Computed values

Calculations on substitutional Pd on the Au site at the 1/2⟨110⟩ 60° dislocation in Au (space group Fm3̄m) (dislocation with b = 1/2⟨110⟩ lying along ⟨110⟩ in the (111) slip plane, defect–image distance 8.7 Å along the line) with DFT-PBEsol yield a nearest-neighbor distance of Pd in the bulk of 2.86 Å and a Löwdin charge of Pd in the bulk of -0.07 e.